r²SCAN run on Cu2GeS3 [Imm2, No. 44], Bi_{Cu} center, 1/10 substitution finished: lattice parameter a = 3.947 angstrom, b = 11.18 angstrom, lattice parameter c = 5.222 angstrom, mean dopant–neighbour distance over the 4 closest atoms = 2.740 angstrom, relative change in volume per atom = 4.933 %
HLE17 run on Cu2YBaGe2 [P-3m1, No. 164], neutral V_{Ge} center, 24 atoms/cell finished: N(E) within ~0.4 eV of EF = 0.395 states/eV per atom